Calculated properties

We ran r2SCAN ΔSCF on HSE06 geometries on an O atom (bonded to 1 H at 0.98 Å, 1 Ga at 1.88 Å and 1 Zn at 2.02 Å; bonded to the added H; 2.2 Å into the amorphous InGaZnO4 from the interface) at Si on Ga's site with added H (charge +2; 2.2 Å into the amorphous InGaZnO4 from the interface) in a stack of amorphous Al2O3 on amorphous InGaZnO4 (remark: atoms' shifts narrowly missed their lab check; one small model of the interface; includes a wider rearrangement of the stack) and found that its ΔBE(O 1s) vs. the interior mean of defect-free amorphous InGaZnO4 is 1.78 eV.
When the perfect 0° (screw) dislocation in AsIn (F-43m) (Burgers vector 1/2⟨110⟩, line along ⟨110⟩, core structure: shuffle set, in the middle of a six-membered ring, dipole array with cores 21 Å apart) is calculated with LAK on r2SCAN geometries (remark: the same calculation in HSE06 missed its lab check; the cell has little or no gap, so it may not be converged), the E_HOMO − E_VBM(bulk), with bulk Eg = 0.26 eV is 0.10 eV and the E_LUMO − E_VBM(bulk) (bulk Eg = 0.26 eV) is 0.22 eV.
We ran r2SCAN on polar orthorhombic Hf0.5Zr0.5O2 (space group 29) with cation-site Ba at 3.12% and compensating O vacancies on 1.56% of the O sublattice ((001)-oriented film, ε = -1% (biaxial), one Zr16Hf15BaO63 special quasirandom structure, monodomain, x1 along the long cell axis, x3 along P referenced to fluorite) (remark: not checked against measurements) and found that its C11 is 392 GPa, its C22 is 370 GPa, its C33 is 383 GPa, its C23 is 128 GPa, its C13 is 117 GPa and its C12 is 156 GPa.
We ran LDA on Gd- and Ta-codoped o-ZrO2 (Pca2₁), Gd at 3.12% and Ta at 3.12% of the cation sublattice (fully relaxed, single Zr30GdTaO64 SQS) (remark: not checked against measurements) and found that its lattice parameter a is 5.218 Å, its b-axis length is 5.023 Å and its lattice parameter c is 5.037 Å.
When InP (F-43m) (tensile loading in the [110] direction, uniaxial stress state) is calculated with r2SCAN, the lateral strain normal to both the tensile axis and [001] at 15% elongation is 0.5 %, the lateral strain normal to both the tensile axis and [001] at 17.5% elongation is 0.6 %, the lateral strain normal to both the tensile axis and [001] at 20% elongation is 0.7 %, the lateral strain normal to both the tensile axis and [001] at 22.5% elongation is 0.9 %, the lateral strain normal to both the tensile axis and [001] at 24.1% elongation is 0.9 % and the lateral strain normal to both the tensile axis and [001] at 25% elongation is 0.9 %.
When the gas-phase reaction Cd(NEtMe)2 → Cd(NHMe)(NEtMe) + C2H4 is calculated with transition-state theory on r2SCAN-D4//PBE0-D3(BJ) (remark: not checked against measurements; a lower saddle may have been missed), the common logarithm of the unimolecular rate coefficient in the high-pressure limit (s⁻¹), 200 °C is -12.5, the common logarithm of the unimolecular rate coefficient in the high-pressure limit (s⁻¹), 300 °C is -8.0 and the common logarithm of the unimolecular rate coefficient in the high-pressure limit (s⁻¹), 400 °C is -4.7.
When rutile-type TiO2 with 1 substitutional Lu on the Ti sublattice and 1 interstitial H per 8-formula-unit cell (most stable configuration found, fully relaxed cell, P1 symmetry, parent rutile axes a ≤ b, monodomain response at 0 K and fixed strain) is calculated with r2SCAN+rVV10 with PBEsol's Born charges and ε∞ (remark: this method missed its lab check; undoped rutile TiO2 comes out much too soft), the lowest principal value of the static dielectric constant κ is 35.4, the second-largest eigenvalue of the total (electronic + ionic) dielectric tensor is 77.3 and the static relative permittivity εr (maximum principal value) is 110.
We ran HSE06 ΔSCF on r2SCAN+rVV10 geometries on an O atom (bonded to C, and to Ge of the surface) of intact adsorbed acetic acid on bare Ge(100), with buckled dimers (p(2×2)) (coverage 0.78 per nm²) (remark: less sure, as electrons probably drifted into a level that the hole pulls down) and found that its O 1s core-level binding energy (CLBE, from the surface's pre-adsorption vacuum level, aligned to one measured peak) is 538.08 eV.
We ran transition-state theory on HSE06-D3(BJ)//r2SCAN+rVV10 on the reaction O-H* + O-Mg(C5H5)* → (O)2Mg* + CpH (later ligand exchange; following O-H* + MgCp2 → O-Mg(C5H5)* + CpH; the grafted Mg is bonded to one O and two OH of the surface) on hydroxylated alpha-Al2O3 (0001) surface with 15.3 bridging OH groups per square nanometre (1.37 nm² slab cell) (remark: r2SCAN+rVV10 missed its lab check on barriers; the products lie above the transition state) and found that its log10 k (k in s⁻¹) at 100 °C is 1.8, its log10 k (k in s⁻¹) at 200 °C is 4.1, its log10 k (k in s⁻¹) at 300 °C is 5.5 and its log10 k (k in s⁻¹) at 400 °C is 6.6.
We ran harmonic transition-state theory on r2SCAN+rVV10//rev-vdW-DF2 on the reaction Ru(cymene)(tmm)* → Ru(cyclo[C(CH(CH3)2)CHCHC(CH2)CHCH])(tmm)* + H* on Ru(0001) precovered with 5.0 H per nm² (1.59 nm² cell, cymene: p-cymene, tmm: trimethylenemethane) (remark: the same calculation in rev-vdW-DF2 missed its lab check on clean surfaces' barriers; the search may have missed a lower arrangement of the layer; may be too fast, as any rise to the separated fragments isn't counted) and found that its log10(kf/s⁻¹) at 200 °C is 11.2, its log10(kf/s⁻¹) at 300 °C is 11.5 and its log10(kf/s⁻¹) at 400 °C is 11.8.
When the aqueous oxidation of the Si-Si bond of Si(OH)3-SiH2BH3⁻ (a cluster model of boron-doped silicon) by peracetic acid (one-step oxidation pathway at c_etchant = 1 M, model with 3 additional explicit H₂O) is calculated with PBE0-D3(BJ)/SMD//B3LYP-D4 (remark: this method missed its lab check), the Gibbs free energy of association of the separated reactants into the reactant complex at 25 °C is 11.3 kJ/mol, the Gibbs energy of the transition state relative to the separated reactants (2 Si-O bonds form, Si-Si breaks, O-O breaks and 2 H transfers, 25 °C) is 79.8 kJ/mol and the relative free energy of the product complex (PC) at 25 °C, with the sum of the isolated reactants set to zero is -520.2 kJ/mol.
When tricarbonyl(2,3-dimethylbutadiene)ruthenium adsorbed on a full inhibitor layer of ethanol (bound by EtOH → C2H5O* + ½ H2; 4.7 per nm²), less one molecule per cell, on bare Cu(111) (1.48 nm² cell) is calculated with optB88-vdW//r2SCAN+rVV10 (remark: not checked against measurements), the non-dissociative adsorption energy (negative if bound) is -0.83 eV.